Within HSE06 on r2SCAN geometries, a Zn atom (bonded to 4 O at 1.92 to 2.12 Å) in amorphous oxide with a metal composition of In:Ga:Zn = 1:3:2 (pristine, quenched model 6) (remark: such values missed their lab check; a learned potential made the glass) is found to have a quadrupole coupling C_Q of ⁶⁷Zn of 31.8 MHz.
Within DFT-r2SCAN, a Zn atom (bonded to 4 O; 2.47 Å from the defect) at interstitial H (charge +1; as a hydroxyl; nearest metals Zn at 2.3 Å, Zn at 2.5 Å, Zn at 2.5 Å, Zn at 2.6 Å and Ga at 2.8 Å) in amorphous In-Ga-Zn oxide (In:Ga:Zn = 2:1:3) (remark: such values missed their lab check; a learned potential made the glass) is found to have a quadrupole coupling C_Q of ⁶⁷Zn of -25.1 MHz and a field-gradient asymmetry η of 0.70.
Within DFT-r2SCAN, a Zn atom (bonded to 4 O; 3.19 Å from the defect) at an O vacancy (charge 0; the missing O was bonded to 2 In and 2 Zn; nearest metals Zn at 1.8 Å, In at 2.2 Å, In at 2.2 Å, Zn at 2.4 Å and Zn at 3.1 Å) in amorphous In-Zn oxide (In:Zn = 1:3) (remark: such values missed their lab check; a learned potential made the glass; it may ionize in a larger cell) is found to have a quadrupole coupling C_Q of ⁶⁷Zn of 24.1 MHz and a field-gradient asymmetry η of 0.26.
Within HSE06 on r2SCAN geometries, a Zn atom (bonded to 4 O; 2.46 Å from the defect) at interstitial H (charge -1; as H on metal; nearest metals Zn at 1.7 Å, Ga at 1.7 Å, Zn at 2.5 Å, Ga at 2.9 Å and Ga at 3.1 Å) in amorphous Ga-Zn oxide (Ga:Zn = 5:1) (remark: such values missed their lab check; a learned potential made the glass; usually not the lowest form at this charge) is found to have a quadrupole coupling C_Q of ⁶⁷Zn of 16.9 MHz.
A Zn atom (bonded to 4 O; 2.63 Å from the defect) at interstitial H (charge -1; as a hydroxyl; nearest metals Zn at 2.5 Å, Zn at 2.5 Å, Zn at 2.6 Å, Zn at 2.6 Å and Zn at 2.9 Å) in amorphous ternary oxide containing gallium and zinc in a mole ratio of 1 to 5 was studied in DFT-r2SCAN (remark: such values missed their lab check; a learned potential made the glass; it may ionize in a larger cell; metals trap two of the electrons, and in HSE06 such forms are almost never as stable as charge +1; includes a lasting rearrangement of the glass), where its quadrupole coupling C_Q of ⁶⁷Zn equals 25.0 MHz and its field-gradient asymmetry η equals 0.43.
A Zn atom (bonded to 5 O at 2.02 to 2.12 Å) in amorphous In-Zn oxide (In:Zn = 2:1) (defect-free, quenched sample 7) was studied in HSE06 on r2SCAN geometries (remark: such values missed their lab check; a learned potential made the glass), where its quadrupole coupling C_Q of ⁶⁷Zn equals 18.4 MHz.
A Zn atom (bonded to 4 O; 2.70 Å from the defect) at interstitial H (charge -1; as a hydroxyl; nearest metals Ga at 2.5 Å, Zn at 2.7 Å, In at 2.7 Å, Ga at 3.0 Å and In at 3.0 Å) in amorphous oxide with a metal composition of In:Ga:Zn = 1:4:1 was studied in LAK on r2SCAN geometries (remark: such values missed their lab check; a learned potential made the glass; it may ionize in a larger cell; metals trap two of the electrons, and in HSE06 such forms are almost never as stable as charge +1; includes a lasting rearrangement of the glass), where its quadrupole coupling C_Q of ⁶⁷Zn equals 35.0 MHz.
Within DFT-r2SCAN, a Zn atom (bonded to 4 O; 2.41 Å from the defect) at interstitial H (charge -1; as a hydroxyl; nearest metals Zn at 2.4 Å, Zn at 2.4 Å, Zn at 2.5 Å, Zn at 2.6 Å and Ga at 2.7 Å) in amorphous ternary oxide containing gallium and zinc in a mole ratio of 1 to 1 (remark: such values missed their lab check; a learned potential made the glass; metals trap two of the electrons; includes a lasting rearrangement of the glass; the sign means little, as η is near 1) is found to have a quadrupole coupling C_Q of ⁶⁷Zn of 15.5 MHz and a field-gradient asymmetry η of 0.96.
A Zn atom (bonded to 5 O; 3.90 Å from the defect) at an O vacancy holding one H (charge +1; as H on metal; the missing O was bonded to 1 Ga and 3 Zn; nearest metals Ga at 1.7 Å, Zn at 2.2 Å, Zn at 2.3 Å, Zn at 2.6 Å and Zn at 3.4 Å) in amorphous ternary oxide containing gallium and zinc in a mole ratio of 1 to 2 was studied in HSE06 on r2SCAN geometries (remark: such values missed their lab check; a learned potential made the glass), where its quadrupole coupling C_Q of ⁶⁷Zn equals -24.2 MHz.
Within DFT-r2SCAN, a Zn atom (bonded to 4 O; 3.76 Å from the defect) at an O vacancy (charge +2; the missing O was bonded to 2 In and 2 Zn; nearest metals Zn at 2.2 Å, In at 2.5 Å, Zn at 2.6 Å, In at 2.6 Å and Zn at 3.3 Å) in amorphous ternary oxide containing indium and zinc in a mole ratio of 1 to 2 (remark: such values missed their lab check; a learned potential made the glass) is found to have a quadrupole coupling C_Q of ⁶⁷Zn of 16.6 MHz and a field-gradient asymmetry η of 0.51.
Within HSE06 on r2SCAN geometries, a Zn atom (bonded to 4 O; to 5 O without the defect; 2.25 Å from the defect) at an O vacancy (charge +2; the missing O was bonded to 4 Zn; nearest metals Zn at 2.2 Å, Zn at 2.5 Å, Zn at 2.6 Å, Ga at 3.3 Å and Ga at 3.6 Å) in amorphous oxide with a metal composition of In:Ga:Zn = 1:1:2 (remark: such values missed their lab check; a learned potential made the glass; the sign means little, as η is near 1) is found to have a quadrupole coupling C_Q of ⁶⁷Zn of -27.5 MHz.
Within DFT-r2SCAN, a Zn atom (bonded to 4 O; 3.07 Å from the defect) at an O vacancy holding one H (charge -1; as H on metal; the missing O was bonded to 4 Zn; nearest metals Zn at 1.6 Å, Zn at 1.8 Å, Zn at 1.8 Å, Zn at 2.3 Å and Zn at 3.1 Å) in amorphous oxide with a metal composition of In:Ga:Zn = 1:3:6 (remark: such values missed their lab check; a learned potential made the glass; metals trap two of the electrons, and in HSE06 such forms are almost never as stable as charge +1) is found to have a quadrupole coupling C_Q of ⁶⁷Zn of 18.0 MHz and a field-gradient asymmetry η of 0.30.